{"compound": "W at the bcc Mo Σ5 (310)[001] symmetric tilt GB", "system": "preferred segregation site, areal solute density 1/0.78 nm⁻²", "method": "r2SCAN", "solute-to-nearest-Mo distance for the W solute [Å]": 2.64, "Q_Bader(W solute) [e]": -0.16, "volume of the Voronoi polyhedron around the W solute [Å^3]": 15.6}